Compound, Functional, Nearest Ag neighbor distance at the minimum-energy binding site [Å], z_ad − z_top(clean) at the lowest-energy site [Å], QTAIM (Bader) charge at the minimum-energy site [e], Magnitude of the adatom's Hirshfeld magnetic moment (spin only) at the lowest-energy site [Bohr magnetons], hcp-site energy referenced to the fcc site [eV]
single Ru adatom on the Ag(111) surface, r2SCAN+rVV10, 2.67, 1.99, 0.17, 2.87, 0.014